Compound; System; Method; Result
clean Ge(111)-(2×2) with adatoms; "reaction B2H6(g) → BH3* + BH3(g) (dissociative adsorption; one BH3 stays on the Ge rest atom) at an adatom and the nearest rest atom (bare Ge and bare Ge), 1.66 nm² cell"; r²SCAN+rVV10; B–Ge distance for the bond formed in the reaction, in the product 2.08 angstrom
silicon (001) with a three-layer germanium overlayer and a clean (2×1) surface; reaction BH3(g) → BH2* + H* (dissociative adsorption) at the two atoms of one dimer (bare Ge and bare Ge), 2.36 nm² cell; r²SCAN+rVV10; "B–Ge distance for the bond formed in the reaction, in the product 1.98 angstrom; H–Ge distance for the bond formed in the reaction, in the product 1.55 angstrom"